Calculated properties

ScIr5P (P4/mmm) | DFT (r2SCAN) | unscreened plasma frequency 5.01 eV | √⟨v_F²⟩ 4.62 ×10⁵ m/s | figure of merit ρ_0λ 10.1 ×10⁻¹⁶ Ω m² | ħω_p,min 4.65 eV | max. plasma freq. 5.18 eV | figure of merit ρλ along the optimal transport axis 10.1 ×10⁻¹⁶ Ω m²